{"formula": "WS2", "case": "2D form, +1% in-plane biaxial strain", "xc": "DFT-PBEsol", "⟨dNN⟩ [Å]": 2.406, "distance between the outermost atomic planes [Å]": 3.114, "shortest center-to-vertex distance in the S coordination polyhedron [Å]": 2.406, "maximum first-shell bond length around sulfur [Å]": 2.406}
{"formula": "Au3Ga3Se4Te2", "case": "2D form, at the lattice parameters of In3Ga3Se4Te2", "xc": "DFT-PBE", "⟨dNN⟩ [Å]": 2.517, "distance between the outermost atomic planes [Å]": 6.023, "average Au-site bond length (4 nearest neighbors) [Å]": 2.828}
{"formula": "beta-Ta", "sg": "P42/mnm, no. 136", "case": "-3% strain along the [001] axis, no transverse cell relaxation", "xc": "DFT-PBEsol", "⟨dNN⟩ [Å]": 2.676, "shortest center-to-vertex distance in the Ta coordination polyhedron [Å]": 2.556, "maximum first-shell bond length around tantalum [Å]": 3.308}
{"formula": "NiHI", "sg": "P63/mmc, no. 194", "case": "at the lattice parameters of VHI", "xc": "DFT-PBE", "⟨dNN⟩ [Å]": 2.116, "average Ni-site bond length (2 nearest neighbors) [Å]": 1.787}